Simulation summary

We ran r2SCAN+rVV10 on cubic ZrO2 [Fm-3m] and found that its mass density is 6.25 g/cm3 and its cohesive energy E_c is 7.65 eV/atom. Experimentally, it has a density of 5.89 g/cm³ (cubic, single crystal). Experimentally, ZrO2 (phase not stated) has a cohesive energy of 7.7 eV per atom (heat of atomization, solid oxide).
When Sn5CoLi2 [No. 5] is calculated with DFT (r2SCAN), the mass density is 5.85 g/cm3, the energy relative to competing phases is 141 meV per atom, the cohesive energy E_c is 3.05 eV/atom and the D(E_F) is 0.22 per eV per atom.
When ZnCu3O4 [No. 8] is calculated with DFT (r2SCAN), the mass density is 6.00 g/cm3, the energy relative to competing phases is 34 meV per atom and the cohesive energy E_c is 4.02 eV/atom.
When AlIrCa4Si2 [No. 140] is calculated with DFT (r2SCAN), the mass density is 4.05 g/cm3, the energy relative to competing phases is 208 meV per atom, the cohesive energy E_c is 4.02 eV/atom and the D(E_F) is 0.27 per eV per atom.
We ran DFT (r2SCAN) on NiSrC [No. 12] and found that its mass density is 4.88 g/cm3, its energy relative to competing phases is 35 meV per atom, its cohesive energy E_c is 4.81 eV/atom and its D(E_F) is 0.29 per eV per atom.
We ran r2SCAN+D4 on W26S53 [No. 1] and found that its mass density is 7.13 g/cm3 and its energy relative to competing phases is 30 meV per atom.
When Ti3AuSb5 [P63/mcm] is calculated with r2SCAN+rVV10, the mass density is 8.27 g/cm3, the energy relative to competing phases is 420 meV per atom, the cohesive energy E_c is 3.65 eV/atom and the D(E_F) is 0.57 per eV per atom.
When FeY4As4O [No. 59] is calculated with r2SCAN+rVV10, the mass density is 5.61 g/cm3, the energy relative to competing phases is 131 meV per atom, the cohesive energy E_c is 5.50 eV/atom and the D(E_F) is 0.07 per eV per atom.
We ran DFT (r2SCAN) on SrRu2Si [P21/m] and found that its mass density is 5.96 g/cm3, its energy relative to competing phases is 66 meV per atom, its cohesive energy E_c is 5.19 eV/atom and its D(E_F) is 0.44 per eV per atom.
When ScPmSiO5 [No. 2] is calculated with DFT (r2SCAN), the mass density is 4.94 g/cm3 and the energy relative to competing phases is 23 meV per atom.
When CaSn2Se4F2 [P-3m1] is calculated with DFT (r2SCAN), the mass density is 5.06 g/cm3, the energy relative to competing phases is 9 meV per atom and the cohesive energy E_c is 3.96 eV/atom.
We ran DFT (r2SCAN) on trirutile TiLi2F6 and found that its mass density is 3.08 g/cm3, its energy relative to competing phases is -52 meV per atom and its cohesive energy E_c is 4.96 eV/atom.
When MnK2H4 [No. 62] is calculated with DFT (r2SCAN), the mass density is 1.85 g/cm3, the energy relative to competing phases is 1 meV per atom and the cohesive energy E_c is 2.26 eV/atom.
When Ti3Zn2O8 [No. 81] is calculated with DFT (r2SCAN), the mass density is 3.45 g/cm3, the energy relative to competing phases is 179 meV per atom and the cohesive energy E_c is 5.70 eV/atom. Experimentally, ZnTi1.5O4 (alloy, spinel, Fd-3m) has a density of 4.52 g/cm³ (X-ray density).
We ran DFT (r2SCAN) on Ca4SiO2 [No. 129] and found that its mass density is 2.58 g/cm3, its energy relative to competing phases is 78 meV per atom and its cohesive energy E_c is 4.68 eV/atom.
We ran r2SCAN+rVV10 on Ga2O3 [Cmc21] and found that its mass density is 4.43 g/cm3, its energy relative to competing phases is 133 meV per atom and its cohesive energy E_c is 4.94 eV/atom. Measurements on Ga2O3 (C2/m) find a cohesive energy of 4.94 eV per atom (heats of formation). Measurements on Ga2O3 (α, R-3c) find a density of 6.46 g/cm³.
When Co2NaSe2 [No. 139] is calculated with DFT (r2SCAN), the mass density is 5.21 g/cm3, the energy relative to competing phases is 67 meV per atom, the cohesive energy E_c is 3.62 eV/atom and the D(E_F) is 0.41 per eV per atom.
We ran DFT (r2SCAN) on InCo2Th2 [No. 127] and found that its mass density is 11.15 g/cm3, its energy relative to competing phases is 42 meV per atom, its cohesive energy E_c is 4.99 eV/atom and its D(E_F) is 0.78 per eV per atom.
When V2Ti4Sr4BaKN12 [No. 99] is calculated with DFT (r2SCAN), the mass density is 4.70 g/cm3, the cohesive energy E_c is 5.41 eV/atom and the D(E_F) is 0.077 per eV per atom.
When Zr2Ge3 [No. 51] is calculated with DFT (r2SCAN), the mass density is 7.20 g/cm3, the energy relative to competing phases is 6 meV per atom, the cohesive energy E_c is 5.32 eV/atom and the D(E_F) is 0.24 per eV per atom.
We ran DFT (r2SCAN) on Ni3AlSi2 [P6/mmm] and found that its mass density is 5.59 g/cm3, its energy relative to competing phases is 49 meV per atom, its cohesive energy E_c is 4.98 eV/atom and its D(E_F) is 0.29 per eV per atom.
We ran r2SCAN+rVV10 on Mn2ZnSiS5 [No. 4] and found that its mass density is 3.16 g/cm3, its energy relative to competing phases is 48 meV per atom and its cohesive energy E_c is 4.13 eV/atom.
When ScY3P4 [No. 221] is calculated with DFT (r2SCAN), the mass density is 4.11 g/cm3, the energy relative to competing phases is 38 meV per atom, the cohesive energy E_c is 5.53 eV/atom and the D(E_F) is 0.08 per eV per atom.
When CdTeO2F2 [No. 63] is calculated with DFT (r2SCAN), the mass density is 5.55 g/cm3, the energy relative to competing phases is 54 meV per atom and the cohesive energy E_c is 3.52 eV/atom.